* Ho₆RhBi₂ (P6̄2m): r²SCAN+rVV10 Bi 6p PDOS per atom integrated over occupied states 3.7, normalized first moment of the occupied Bi 6p projected density of states about EF -3.11 eV
* AlRhF₆ (R3̄): r²SCAN B/G 1.09, longitudinal acoustic velocity 5.19 km s⁻¹, S-wave velocity VS 3.34 km s⁻¹, Debye velocity 3.67 km s⁻¹, Debye temperature 489 K, κ_min 1.3 W/(m K)
* Ca₃LaIn₄ (R3̄m): r²SCAN cell volume per atom 29.1 A^3/atom
* Li₃PmBi₂ (P3̄m1): r²SCAN imaginary dielectric function ε2 (interband only) at 0.5 eV 0.32, imaginary dielectric function ε2 (interband only) at 0.75 eV 0.08, imaginary dielectric function ε2 (interband only) at 1 eV 3.8, imaginary dielectric function ε2 (interband only) at 1.25 eV 8.7, imaginary dielectric function ε2 (interband only) at 1.5 eV 18, imaginary dielectric function ε2 (interband only) at 2 eV 15